## monoclinic PbRuO$_{3}$ in P2$_{1}$/m, at 2 GPa
MACE-MPA-0+D3(BJ) (machine-learned potential) results
remark: doubtful: it relaxed to a cell whose proportions differ from the given one's by over 8%
mean atomic volume: 13.1 Å³ per atom

## rhombohedral AgVF$_{6}$ in R$\bar{3}$
PET-MAD-S 1.6+D3(BJ) (machine-learned potential) results
ΔH$_{f}$: -2.55 eV atom⁻¹

## tetragonal Mn$_{3}$Pd$_{5}$ in P4/mmm, ferromagnetic
DFT-r2SCAN results
density of electronic states g(E) within roughly 0.4 eV on either side of the Fermi level: 0.366 states/eV per atom
spin polarization near the Fermi level: -21.68 %
highest spin magnetic moment among all atomic sites: 4.136 Bohr magnetons
lab value: Mn3Pd5 (orthorhombic, Cmmm): ordered moment = 3.4 μB (powder, for Mn, other of two inequivalent Mn sites, neutron diffraction)

## tetragonal Ti$_{3}$Pd$_{5}$ in P4/mmm, +2.4% uniaxial deformation along [100]
SOGGA results
mean atomic volume: 14.9 Å³ per atom

## CrFe6Ge6 in P6/mmm
DFT-PBEsol results
mean atomic volume: 12.9 Å³ per atom

## Ir2Pt3 in R-3m
PET-OMat-S (machine-learned potential) results
lowest optical phonon frequency at Γ (imaginary shown as negative): 41.86 cm-1

## SnV2S6 in C2/m, spins alternating (010) planes
r²SCAN+D3(BJ) results
mean atomic volume: 19.7 Å³ per atom

## cubic ZrAuCuIn in F$\bar{4}$3m
DFT-PBEsol results
mean atomic volume: 17.6 Å³ per atom